monoclinic Mo2S2SeTe (#11); optB88-vdW (remark: doubtful: it includes the strain energy of another functional's geometry); E_f -0.69 eV atom⁻¹
hexagonal ScGa2 intermetallic (#191); LDA; E_f -0.63 eV atom⁻¹
hexagonal Mo3Co2Ni intermetallic (#187); vdW-DF-C09 (remark: doubtful: it includes the strain energy of another functional's geometry); E_f 0.16 eV atom⁻¹
orthorhombic SrAu2B2 (strontium gold boride) (#70); LDA (remark: doubtful: it includes the strain energy of another functional's geometry); E_f 0.07 eV atom⁻¹
tetragonal Pt8Cd intermetallic (#139); r²SCAN; E_f -0.10 eV atom⁻¹
trigonal PbHg2Te3 (lead mercury telluride) (#164); GGA-PBEsol; E_f -0.15 eV atom⁻¹
rhombohedral HgAl4As4S (#160); PET-OMAD-S (machine-learned potential); E_f -0.42 eV atom⁻¹
PdPtSi2 (Pmc21); TM; E_f -0.65 eV atom⁻¹
Nb2Cu3Ir (P63/mmc); r²SCAN (remark: doubtful: it includes the strain energy of another functional's geometry); E_f -0.09 eV atom⁻¹
orthorhombic Mg5Ir6Al intermetallic (#71); GGA-PBEsol; E_f -0.33 eV atom⁻¹
ZrTaSnSe6 (Cm); optB86b-vdW (remark: doubtful: it includes the strain energy of another functional's geometry); E_f -0.81 eV atom⁻¹
monoclinic Hf2Mo intermetallic (#12); PET-OMat-S (machine-learned potential); E_f -0.04 eV atom⁻¹
cubic IrCo7 intermetallic (#225); MS-B86bl (remark: doubtful: it includes the strain energy of another functional's geometry); E_f -0.03 eV atom⁻¹
trigonal CsCrS2O8 (#147); GGA-PBEsol; E_f -1.77 eV atom⁻¹
orthorhombic PdAu5Ag4 intermetallic (#65); LDA (remark: doubtful: it includes the strain energy of another functional's geometry); E_f -0.04 eV atom⁻¹
orthorhombic AgNa4Cl5 (silver sodium chloride) (#71); GGA-PBEsol; E_f -1.56 eV atom⁻¹